Computed values

| Formula | Space group | Method | Result |
|---|---|---|---|
| BaPtZn2 | R3m | r²SCAN | mean Bader basin volume (Ba) 30.3 Å³; mean Bader basin volume (Pt) 28.7 Å³; mean Bader basin volume (Zn) 18.9 Å³ |
| Hf3Te4 | C2/m | r2SCAN+rVV10 | mean Bader basin volume (Hf) 16.1 Å³; mean Bader basin volume (Te) 33.9 Å³ |
| Ta2Rh3Pd3 | Pmmm | r²SCAN | mean Bader basin volume (Ta) 12.7 Å³; mean Bader basin volume (Rh) 15.7 Å³; mean Bader basin volume (Pd) 15.4 Å³ |
| C15H11IO4 | P-1 | r2SCAN+rVV10 | mean Bader basin volume (C) 9.9 Å³; mean Bader basin volume (H) 6.4 Å³; mean Bader basin volume (O) 16.0 Å³; mean Bader basin volume (I) 44.1 Å³ |
| Rh3IrCu | P-1 | r²SCAN | mean Bader basin volume (Rh) 13.9 Å³; mean Bader basin volume (Ir) 15.3 Å³; mean Bader basin volume (Cu) 10.5 Å³ |
| CrFe3Pd6 | P2_1/m | r²SCAN | mean Bader basin volume (Cr) 11.0 Å³; mean Bader basin volume (Fe) 11.0 Å³; mean Bader basin volume (Pd) 16.4 Å³ |
| ordered Ga0.75Al0.25 | Cmmm | r²SCAN | mean Bader basin volume (Ga) 18.1 Å³; mean Bader basin volume (Al) 14.4 Å³ |
| Mg6AlSn | P4/mmm | r²SCAN | mean Bader basin volume (Mg) 9.9 Å³; mean Bader basin volume (Al) 57.0 Å³; mean Bader basin volume (Sn) 55.6 Å³ |
| Mg5AgIn2Ga2 | P4/mbm | r²SCAN | mean Bader basin volume (Mg) 7.9 Å³; mean Bader basin volume (Ag) 38.9 Å³; mean Bader basin volume (In) 33.0 Å³; mean Bader basin volume (Ga) 34.6 Å³ |
| La2YZnO | P4/mmm | r²SCAN | mean Bader basin volume (La) 26.2 Å³; mean Bader basin volume (Y) 20.8 Å³; mean Bader basin volume (Zn) 34.2 Å³; mean Bader basin volume (O) 12.3 Å³ |
| DyRuB2 | Pnma | r²SCAN | mean Bader basin volume (Dy) 14.3 Å³; mean Bader basin volume (Ru) 16.8 Å³; mean Bader basin volume (B) 9.2 Å³ |
| CrAsS3 | Pnma | r2SCAN+rVV10 | mean Bader basin volume (Cr) 9.5 Å³; mean Bader basin volume (As) 18.5 Å³; mean Bader basin volume (S) 23.1 Å³ |
| CrSeS | P2_1/m | r2SCAN+rVV10 | mean Bader basin volume (Cr) 9.5 Å³; mean Bader basin volume (Se) 24.5 Å³; mean Bader basin volume (S) 22.4 Å³ |
| Ag2AuF8 | C2/m | r²SCAN | mean Bader basin volume (Ag) 15.9 Å³; mean Bader basin volume (Au) 12.3 Å³; mean Bader basin volume (F) 14.4 Å³ |
| Ag2CoV2S6 | C2/m | r²SCAN | mean Bader basin volume (Ag) 25.5 Å³; mean Bader basin volume (Co) 9.2 Å³; mean Bader basin volume (V) 9.1 Å³; mean Bader basin volume (S) 22.4 Å³ |
| Ca5Ir | Pnma | r²SCAN | mean Bader basin volume (Ca) 27.5 Å³; mean Bader basin volume (Ir) 66.6 Å³ |
| MnRh4ZnGa2 | P4/mmm | r²SCAN | mean Bader basin volume (Mn) 9.9 Å³; mean Bader basin volume (Rh) 16.4 Å³; mean Bader basin volume (Zn) 10.3 Å³; mean Bader basin volume (Ga) 11.1 Å³ |
| Ti4AlCO2 | P6_3/mmc | r²SCAN | mean Bader basin volume (Ti) 9.7 Å³; mean Bader basin volume (Al) 19.7 Å³; mean Bader basin volume (C) 11.7 Å³; mean Bader basin volume (O) 10.8 Å³ |
| CaPtGaSn | Cmc2_1 | r²SCAN | mean Bader basin volume (Ca) 13.7 Å³; mean Bader basin volume (Pt) 26.4 Å³; mean Bader basin volume (Ga) 18.1 Å³; mean Bader basin volume (Sn) 25.0 Å³ |
| SrCa8 | I4/mmm | r²SCAN | mean Bader basin volume (Sr) 32.5 Å³; mean Bader basin volume (Ca) 44.2 Å³ |
| ScZr2 | C2/m | r²SCAN | mean Bader basin volume (Sc) 14.6 Å³; mean Bader basin volume (Zr) 28.3 Å³ |
| Sc6CoAs2 | P-62m | r²SCAN | mean Bader basin volume (Sc) 13.4 Å³; mean Bader basin volume (Co) 33.4 Å³; mean Bader basin volume (As) 31.7 Å³ |
| La2Pd3Si | Pmm2 | r²SCAN | mean Bader basin volume (La) 21.6 Å³; mean Bader basin volume (Pd) 23.6 Å³; mean Bader basin volume (Si) 19.6 Å³ |
| ZrAu2Zn3 | P6/mmm | r²SCAN | mean Bader basin volume (Zr) 16.5 Å³; mean Bader basin volume (Au) 20.9 Å³; mean Bader basin volume (Zn) 14.2 Å³ |
| Cs3Sc3PaSe8 | R-3m | r2SCAN+rVV10 | mean Bader basin volume (Cs) 36.7 Å³; mean Bader basin volume (Sc) 11.0 Å³; mean Bader basin volume (Pa) 21.1 Å³; mean Bader basin volume (Se) 36.2 Å³ |
| Ba2IrGa6 | P-3m1 | r²SCAN | mean Bader basin volume (Ba) 27.0 Å³; mean Bader basin volume (Ir) 26.4 Å³; mean Bader basin volume (Ga) 22.4 Å³ |
| In2Ga4O9 | P-3c1 | r²SCAN | mean Bader basin volume (In) 11.4 Å³; mean Bader basin volume (Ga) 7.3 Å³; mean Bader basin volume (O) 11.9 Å³ |
| Cs2HfMo3O12 | C2/c | r²SCAN | mean Bader basin volume (Cs) 36.9 Å³; mean Bader basin volume (Hf) 10.0 Å³; mean Bader basin volume (Mo) 11.0 Å³; mean Bader basin volume (O) 18.1 Å³ |
| FeRh2Zn | P4/mmm | r²SCAN | mean Bader basin volume (Fe) 10.1 Å³; mean Bader basin volume (Rh) 16.2 Å³; mean Bader basin volume (Zn) 10.4 Å³ |
| Rb2ZnCl4 | Pnma | r2SCAN+rVV10 | mean Bader basin volume (Rb) 28.2 Å³; mean Bader basin volume (Zn) 12.2 Å³; mean Bader basin volume (Cl) 34.0 Å³ |
| C17H15BrO4 | Pc | r2SCAN+rVV10 | mean Bader basin volume (C) 9.8 Å³; mean Bader basin volume (H) 6.6 Å³; mean Bader basin volume (O) 14.7 Å³; mean Bader basin volume (Br) 35.0 Å³ |
| La2Ru2Ge | C2/c | r²SCAN | mean Bader basin volume (La) 22.0 Å³; mean Bader basin volume (Ru) 22.1 Å³; mean Bader basin volume (Ge) 21.1 Å³ |